Rh (space group Fm-3m, no. 225), Zn_Rh at the 60° 1/2⟨110⟩ dislocation, Burgers vector 1/2⟨110⟩, line along ⟨110⟩, glide plane (111), one defect per 8.0 Å of line | GGA-PBEsol | dNN(Zn) at the dislocation core 2.49 Å | net charge of Zn at the dislocation core from Löwdin population analysis 1.01 e | lowest-energy site to core center distance 3.8 Å | excess Voronoi volume of its most stable site in the clean dislocation core -0.9 %
Si (space group Fd-3m, no. 227), 90° Shockley partial dislocation with an Zn interstitial, Burgers vector 1/6⟨112⟩, line along ⟨110⟩, glide plane (111), core structure: glide set, with the double-period reconstruction, one defect per 15.4 Å of line | r²SCAN | Zn nearest-neighbour distance at the dislocation core (q = 0) 2.61 Å | Löwdin charge on Zn at the dislocation core in charge state 0 0.92 e | distance r from the core center, most stable site, charge state 0 1.8 Å | percentage excess in Voronoi volume, in the pristine core, at its preferred site in charge state 0 3.4 %